First-principles data

NbMo$_{3}$Se$_{2}$Te$_{6}$ (Cm, no. 8); r2SCAN+rVV10 (remark: doubtful: it includes the strain energy of another functional's geometry); formation energy -0.4 eV/atom
Mg3ScAg4 (Im-3m); PBEsol (remark: doubtful: it includes the strain energy of another functional's geometry); formation energy -0.2 eV/atom
zinc gallium aluminum oxide ZnGaAlO$_{4}$ (Imma, no. 74); r²SCAN; formation energy -2.4 eV/atom
C$_{2}$Ge$_{5}$Si$_{5}$ (P3m1, no. 156); MACE-MPA-0 (machine-learned potential); formation energy 0.3 eV/atom
NbSeTe (P63mc); rev-vdW-DF2; formation energy -0.6 eV/atom
Pt2HfSi (P21/m); PBEsol; formation energy -0.9 eV/atom
Ta$_{4}$NBr (P4mm, no. 99); MACE-MPA-0 (machine-learned potential); formation energy -0.3 eV/atom
SnZnTe2 (Pmn21); rev-vdW-DF2; formation energy -0.2 eV/atom
Ag$_{2}$Ga$_{2}$SeTe$_{3}$ (Fmm2, no. 42); MACE-MPA-0 (machine-learned potential); formation energy -0.1 eV/atom
hafnium tantalum oxide Hf$_{2}$Ta$_{3}$O$_{10}$ (C2/m, no. 12); LAK (remark: doubtful: it includes the strain energy of another functional's geometry); formation energy -3.1 eV/atom
sulvanite-type copper niobium sulfide; PBEsol; formation energy -0.6 eV/atom
Sn$_{5}$Se$_{2}$Te$_{3}$ (R$\bar{3}$m, no. 166); r²SCAN; formation energy -0.3 eV/atom
zirconium molybdenum platinum silicide ZrMoPt$_{4}$Si$_{6}$ (Pm, no. 6); WC (remark: doubtful: it includes the strain energy of another functional's geometry); formation energy -0.7 eV/atom
HfGeSiN$_{4}$ (Cm, no. 8); PBE (remark: doubtful: it includes the strain energy of another functional's geometry); formation energy -0.6 eV/atom
Ga6N5P (P3m1); PBEsol; formation energy -0.4 eV/atom
MnNiAsBr (P3m1, no. 156); PBEsol; formation energy -0.1 eV/atom